Calculated properties

r2SCAN+U run on CaCrO(PO₄) (C2/c, #15), temperature: 600 K finished: cutoff frequency for 50% of the phonon heat transport = 138 cm^-1, cutoff frequency for 90% of the phonon heat transport = 714 cm^-1
HSE06 + spin-orbit coupling run on alpha-BiB3O6 (C2), holes finished: (PF/τ)_max (300 K) = 8.9 ×10¹⁰ W/(m K² s), (PF/τ)_max (600 K) = 18 ×10¹⁰ W/(m K² s), (PF/τ)_max (900 K) = 27 ×10¹⁰ W/(m K² s)
DFT (r2SCAN) run on D022 TaAl3 (I4/mmm) finished: Ta c-axis RMS displacement at 298 K = 0.050 Å, root mean square atomic displacement (Ta, ⊥ c, 298 K) = 0.051 Å, Al c-axis RMS displacement at 298 K = 0.077 Å, root mean square atomic displacement (Al, ⊥ c, 298 K) = 0.067 Å
HSE06 + spin-orbit coupling run on Bi₂Sn₂Te₅ (P3̄m1, #164), conduction electrons finished: S (300 K, doping 1e+18 cm⁻³) = 119 μV K⁻¹, S (300 K, doping 1e+19 cm⁻³) = 11 μV K⁻¹, S (300 K, doping 1e+20 cm⁻³) = -45 μV K⁻¹
r2SCAN + spin-orbit coupling run on Ag₃SbSe₂S₂ (C2, #5), conduction electrons (remark: The undoped crystal's own electrons and holes change the coefficient by 10 μV/K or more up to 10¹⁸ per cm³ at 900 K, and the second set's often at heavier doping and lower temperature too. Those values hang on the gap, and on giving electrons and holes the same relaxation time. r2SCAN usually makes a gap too narrow. HSE06 gives these bands a gap of 1.07 eV) finished: maximum power factor divided by relaxation time at room temperature with a Seebeck coefficient magnitude of at least 100 μV/K = 1.7 ×10¹⁰ W/(m K² s), maximum power factor divided by relaxation time at 600 K with a Seebeck coefficient magnitude of at least 100 μV/K = 4.4 ×10¹⁰ W/(m K² s), maximum power factor divided by relaxation time at 900 K with a Seebeck coefficient magnitude of at least 100 μV/K = 12 ×10¹⁰ W/(m K² s)
r2SCAN+U run on Rb₃Sr₂UO₆ (C2/m, #12) finished: upper limit of the phonon spectrum = 600 cm^-1, average phonon frequency ⟨ω⟩ = 225 cm^-1, Θ_D from the first moment of the phonon DOS = 431 K, width of the largest phonon bandgap = 74 cm^-1, zero-point energy (ZPE) = 41.8 meV per atom, specific heat at constant volume at 298 K = 0.346 kJ/(kg K)
r2SCAN+rVV10 run on SrSeO₃ (P2₁/c, #14) finished: Sr phonon band center = 123 cm^-1, Se phonon band center = 260 cm^-1, O phonon band center = 409 cm^-1
DFT (r2SCAN) run on Sr₂GaSbO₆ (I4/m, #87) finished: directionally averaged linear thermal expansion coefficient α_L at 1000 K = 11.7 ppm/K
r2SCAN+U and HSE06 run on Y₃CoO₆ (Cmc2₁, #36) finished: ε_∞ = 4.09, ionic dielectric constant = 10.5, refraction index = 2.02, birefringence Δn = 0.115, reflectance in the transparent region below the gap = 0.114, electronic polarizability = 16.1 Å³ per formula unit
r2SCAN+U run on CrNbO₄ (C2/m, #12), temperature: 600 K finished: lattice thermal conductivity along the a axis within a single 100 nm grain = 5.3 W m⁻¹ K⁻¹, lattice contribution to the thermal conductivity along b within one grain of size 100 nm = 9.0 W m⁻¹ K⁻¹, lattice thermal conductivity along the c axis within a single 100 nm grain = 5.4 W m⁻¹ K⁻¹
r2SCAN+rVV10 run on KMgBr₂Cl (P2₁/m, #11) finished: energy above the ground-state hull = 48 meV per atom, crystal binding energy relative to isolated atoms = 3.34 eV per atom, volumetric mass density = 3.06 g/cm^3
DFT (r2SCAN) run on YNi₂Al₃ (P6/mmm, #191) finished: upper limit of the phonon spectrum = 393 cm^-1, average phonon frequency ⟨ω⟩ = 224 cm^-1, Θ_D from the first moment of the phonon DOS = 429 K, width of the largest phonon bandgap = 0 cm^-1, zero-point energy (ZPE) = 41.6 meV per atom, specific heat at constant volume at 298 K = 0.468 kJ/(kg K)
r2SCAN and r2SCAN+rVV10 run on AgInGeSe₄ (I4̄, #82) finished: refractive index for light polarized perpendicular to the c axis = 2.808, refractive index for light polarized along the c axis = 2.804
r2SCAN + spin-orbit coupling run on Y₄C₃ (I4̄3d, #220), p-type carriers (remark: The undoped crystal's own electrons and holes change the coefficient by 10 μV/K or more up to 10¹⁸ per cm³ at 900 K, and the second set's often at heavier doping and lower temperature too. Those values hang on the gap, and on giving electrons and holes the same relaxation time. r2SCAN usually makes a gap too narrow. HSE06 gives these bands a gap of 1.13 eV) finished: S (300 K, doping 1e+18 cm⁻³) = 436 μV K⁻¹, S (300 K, doping 1e+19 cm⁻³) = 244 μV K⁻¹, S (300 K, doping 1e+20 cm⁻³) = 90 μV K⁻¹, S (300 K, doping 1e+21 cm⁻³) = 24 μV K⁻¹
r2SCAN+U run on Sr4FeNbO8 (Cmmm) finished: axial strain ε_a (%) at a volume strain of 1% = 0.35, Δb/b (%) per 1% ΔV/V = 0.29, percent change in lattice parameter c per 1% change in volume = 0.36
HSE06 + spin-orbit coupling run on CaAuScSe₃ (P2₁/m, #11), conduction electrons finished: (PF/τ)_max (300 K) = 3.1 ×10¹⁰ W/(m K² s), (PF/τ)_max (600 K) = 8.2 ×10¹⁰ W/(m K² s), (PF/τ)_max (900 K) = 14 ×10¹⁰ W/(m K² s)
HSE06 + spin-orbit coupling run on RuBr₃ (Pmmn, #59) finished: intrinsic carrier density at 600 K = 1.9e+16 cm⁻³, intrinsic carrier density at 900 K = 1.1e+18 cm⁻³
DFT (r2SCAN) run on BaTa₂O₆ (Pbam, #55) finished: ε_∞ = 4.51, ionic dielectric constant = 37.4, refraction index = 2.12, birefringence Δn = 0.185, reflectance in the transparent region below the gap = 0.129, electronic polarizability = 16.0 Å³ per formula unit
DFT (r2SCAN) run on InZr3N2 (P63/mmc) finished: critical temperature for superconductivity with Coulomb parameter μ* = 0.10 = 8.8 K, critical temperature for superconductivity with Coulomb parameter μ* = 0.16 = 4.5 K
hybrid DFT (HSE06) run on CuSe₂O₅ (C2/c, #15) finished: ε_∞ = 3.63, refraction index = 1.91, birefringence Δn = 0.135, reflectance in the transparent region below the gap = 0.097, electronic polarizability = 12.1 Å³ per formula unit
DFT (r2SCAN) run on CuInZrS₃ (P2₁/m, #11) finished: 1D u_rms(Cu) at 298 K = 0.119 Å, 1D u_rms(In) at 298 K = 0.217 Å, 1D u_rms(Zr) at 298 K = 0.094 Å, 1D u_rms(S) at 298 K = 0.099 Å
DFT (r2SCAN) run on Ba₁₂Cl₅F₁₉ (P6̄2m, #189) finished: static k value = 9.9
HSE06 + spin-orbit coupling run on Rb2Li14Pb3O14 (Immm), electrons finished: (PF/τ)_max (300 K) = 3.1 ×10¹⁰ W/(m K² s), (PF/τ)_max (600 K) = 8.4 ×10¹⁰ W/(m K² s), (PF/τ)_max (900 K) = 14 ×10¹⁰ W/(m K² s)
r2SCAN+U run on α-SrCr₂O₄ finished: specific heat at constant volume at 298 K = 0.513 kJ/(kg K)